Simulation summary

When Re$_{Al}$ in alpha-Al$_2$O$_3$ (charge +1, spin 3/2, about C3 symmetry, nucleus: O with 4 Al at 1.82 to 1.98 Å, 3.85 Å from the atom with the most spin, mean of 3 alike) is calculated with r²SCAN on HSE06 geometries, the ¹⁷O C$_Q$ is 2.17 MHz and the local spin population from Voronoi analysis is 0.003 electrons.

We ran r²SCAN on HSE06 geometries on a Mg$_{Ga}$-Sn$_{Ga}$ pair in β-Ga$_2$O$_3$ (charge +1, spin 1/2, on the Ga site with 6 O at a mean 2.00 Å and the Ga site with 6 O at a mean 2.00 Å, about C1 symmetry, nucleus: O with 2 Ga at 1.92 to 2.09 Å and 1 Mg at 2.12 Å, with the most spin) and found that its ¹⁷O C$_Q$ is -10.9 MHz and its local spin population from Voronoi analysis is 0.725 electrons.

We ran r²SCAN on HSE06 geometries on Mo on Ti's site in rutile TiO2 (space group P42/mnm) (charge +1, spin 1/2, about Cs symmetry, nucleus: O with 1 Mo at 1.96 Å and 2 Ti at 1.97 to 2.01 Å, 1.96 Å from the atom with the most spin, mean of 2 alike) (remark: its structure isn't quite that of the measured centre) and found that its ¹⁷O C$_Q$ is -1.49 MHz and its local spin population from Voronoi analysis is 0.041 electrons.

When Al$_{Ge}$ in α-quartz GeO$_2$ (space group #152) (charge 0, spin 1/2, about C1 symmetry, nucleus: O with 1 Ge at 1.82 Å and 1 Al at 1.87 Å, with the most spin) is calculated with r²SCAN on HSE06 geometries (remark: HSE06, which gave the structure, may spread the hole too far), the ¹⁷O C$_Q$ is -9.47 MHz and the local spin population from Voronoi analysis is 0.677 electrons.